Calculations on tetragonal ordered CdCuAs0.75P0.25 in I4mm, No. 107 (in the unit cell of Mg4Cu4As3P) with DFT (PBEsol) (remark: without LO-TO splitting) yield a highest-frequency Γ mode without LO–TO splitting of 288 cm-1.
Calculations on stannite Ag2CdSnS4 with DFT (PBEsol) (remark: doubtful: the gap is so narrow that the bands may be crossed or inverted) yield a calculated smallest direct gap of 0.117 eV.